| Crystal | Space group | System | Functional | Remark | Result |
|---|---|---|---|---|---|
| ScZnGa5 | P4/mmm | neutral Ga interstitial, 28-atom cell, from the pure elements | DFT-LDA | doubtful: it includes the strain energy of another functional's geometry | E_f 0.58 eV |
| Pd1 S3 Si1 | C2/m, no. 12 | Fe-on-Pd substitution (Fe_Pd), 1 in 6 | r2SCAN+rVV10 | - | b-axis lattice constant 3.397 angstrom |
| Nb6Cr7 | R-3m | (10-11) surface, 8.3 Å film | GGA-PBEsol | - | E_vac − E_F 4.02 eV |
| Cd3ZnS3Se | Cm | - | SevenNet-l3i5+D3(BJ) (machine-learned potential) | - | B_0 59 GPa |